First-principles data

| Crystal | Symmetry | Case | Method | Result | measured |
|---|---|---|---|---|---|
| β-GaAlO3 | - | Ti incorporated on the Ga sublattice (Ti(Ga)), Ti doping level: 16.7% | DFT (PBEsol) | lattice constant a 12.13 Å; lattice constant b 3.020 Å; lattice constant c 5.729 Å; mean distance from the doped site to its 6 nearest neighbours 2.044 Å; change in volume per atom 1.059 % | - |
| O10 Ti5 V1 | Amm2, orthorhombic | N incorporated on the O sublattice (N(O)) (site 1 of 6), N doping level: 5% | DFT (PBEsol) | density of states within about 0.4 eV of the Fermi level 0.541 states/eV per atom; spin polarisation near the Fermi level 19.29 %; net spin moment of the cell 4.861 μB; largest spin moment on one atom 1.525 μB | - |
| CoAg | P-6m2 | (11-20) surface, 4.1 Å film | DFT (PBE) | work function 4.37 eV | - |
| perovskite MgGeO3(001) surface | - | film 5.0 angstroms in thickness | WC | electron affinity 3.85 eV | - |
| Sb4Te5S | - | sheet | DFT (PBE) | mean electron effective mass 0.12 electron masses | - |
| fcc Au(111) surface | - | film 7.2 angstroms in thickness | EAM (force field) | surface energy 1.17 J/m² | Au (Fm-3m): mean surface energy 1.41 J/m² (near melting point) |
| Cd2 In2 O5 | P-3m1, trigonal | 2D sheet, thickness 1 layer | HSE06@PBE | calculated band gap 1.92 eV | - |
| ZnBi | Pbca | - | WC | density of states within about 0.4 eV of the Fermi level 0.160 states/eV per atom | - |
| Co1 Ru1 Si2(100) surface | P2_1, monoclinic | film 9.1 angstroms in thickness | DFT (PBEsol) | work function 4.48 eV | - |
| B3 AlSb | - | - | DFT (PBEsol) | formation energy -0.13 eV per atom | formation enthalpy -50.2 kJ/mol (cubic, 298 K) |
| C4 Ta1 Zr3 | Pm-3m, cubic | - | DFT (PBE) | density of states within about 0.4 eV of the Fermi level 0.220 states/eV per atom; highest zone-centre vibration of the computed cell 556.9 cm⁻¹ | - |
| Ge-I(111) surface | - | 10.0-Å-thick slab passivated with hydrogen | DFT (PBE) | calculated band gap 0.35 eV | - |